First-principles data

compound & case & functional & remark & isotropic hyperfine parameter a(⁶⁹Ga) [MHz] & axial hyperfine coupling constant b of ⁶⁹Ga (with A∥ = a + 2b) [MHz] \\
\hline
GaN & In$_\text{Ga}$–Mn$_\text{Ga}$ complex, charge -1, spin 5/2, about Cs symmetry, nucleus: Ga with 4 N at 1.89 to 1.96 Å, 3.24 Å from the atom with the most spin, mean of 2 alike & HSE06 & the isotropic part lacks core polarization & 10.1 & 0.59 \\